rVV10 predicts that triclinic HfNbSSeTe2 (space group P1) has an energy of mixing from HfNbSe2Te2 and HfNbS2Te2 in the Cm structure of 1.523 meV/atom.